zinc-blende ZnSe (F-43m), vacancy of Se, charge +2, atom: Zn with 3 Se at 2.37 Å, 3.1 Å from the defect by DFT (r2SCAN) => net Bader charge on Zn in the ground state 0.77 e, Δq_Bader(Zn) relative to the pristine bulk -0.03 e
tantalum(III) nitride (P-6m2), zinc diffusing by the vacancy mechanism, on N's site, paired with a vacancy of N by DFT (r2SCAN) => Q_Bader(Zn), lowest-energy state -0.92 e, magnetic moment of Zn in the lowest-energy state 0.09 μB, ground-state relaxation volume 12.0 Å^3, shortest Zn-Ta distance in the lowest-energy state 2.31 Å, shortest Zn-N distance in the lowest-energy state 2.92 Å
iridium monosilicide (Pnma), zinc hopping between interstitial positions, axes b < a < c by DFT (r2SCAN) => Q_Bader(Zn), lowest-energy state 0.27 e, magnetic moment of Zn in the lowest-energy state 0 μB, ground-state relaxation volume 14.5 Å^3, shortest Zn-Si distance in the lowest-energy state 2.27 Å, shortest Zn-Ir distance in the lowest-energy state 2.49 Å
amorphous InGaZnO4 with 6.9 OH per nm², surface Zn atom (bonded to 4 O; 2.6 Å below the adsorbate-free surface's top heavy atom) beside intact adsorbed HF, coverage 0.86 per nm² by r²SCAN on r²SCAN+rVV10 geometries (remark: one small patch, and a learned potential made the glass; the surface is metastable, as it has a lower form; at best metastable, as a reacted form is lower; a bond of the surface opens) => Zn Bader charge (ground state) 1.30 e, q_Bader(Zn) with the core hole (hole charge included) 1.90 e
bixbyite diindium trioxide (Ia-3), defect pair of silicon substituting for indium and zinc substituting for indium, charge 0, on the In site with 6 O at 2.13 to 2.23 Å, atom: Zn with 5 O at 2.02 to 2.19 Å, part of the defect by DFT (r2SCAN) => net Bader charge on Zn in the ground state 1.34 e
interstitial Zn in amorphous W64B20N16, relaxed from the largest voids, mean over sites by DFT (r2SCAN) (remark: a learned potential made the glass) => Bader charge of Zn at its equilibrium site 0.23 e, atoms-in-molecules (AIM) volume of Zn at its stable site 10.8 Å^3, magnetic moment of Zn at rest 0 μB, minimum interatomic distance to Zn at its resting site 2.03 Å
iridium(IV) oxide (P4_2/mnm), zinc interstitial defect by DFT (r2SCAN) => net Bader charge of zinc 1.27 e, local magnetic moment on Zn 0 μB, relaxation volume 11.5 Å^3, shortest Zn-O interatomic distance 1.95 Å, shortest Zn-Ir interatomic distance 2.51 Å
(0001) face of wurtzite-structure ZnO after hydroxylation, carrying 5.6 OH bridges per nm², surface Zn atom (bonded to 4 O; 1.3 Å below the adsorbate-free surface's top heavy atom; one of 2 alike) beside the adsorbed product of the step O-ZnEt* + N2O → O-Zn(OEt)* + N2 (earlier: ZnEt2 binds at O-H and loses Et as C2H6), coverage 0.92 per nm² by r²SCAN on r²SCAN+rVV10 geometries (remark: the slab has an unscreened polarization field; the product may have lower forms) => Zn Bader charge (ground state) 1.28 e, q_Bader(Zn) with the core hole (hole charge included) 1.82 e, range of initial-state Zn 2p3/2 core-level shifts among like atoms (max − min) 0.23 eV
zirconium(IV) carbide (Fm-3m), zinc substituting for zirconium by DFT (r2SCAN) => net Bader charge of zinc 0.95 e, local magnetic moment on Zn 0 μB, relaxation volume -1.5 Å^3, shortest Zn-C interatomic distance 2.41 Å
Nb4N3 (I4/mmm), zinc hopping between interstitial positions by DFT (r2SCAN) => Bader atomic charge of zinc in the transition-state configuration -0.65 e, Zn magnetic moment at the saddle point 0 μB, transition-state relaxation volume 16.7 Å^3, d_min(Zn-Nb) at the TS 2.22 Å, d_min(Zn-N) at the TS 2.72 Å